Simulation summary

Crystal  Method  Electron self-trapping energy [eV]  Depth of the self-trapped electron's level [eV]
zircon-type NbBO4  r2SCAN meta-GGA  0.18  0.59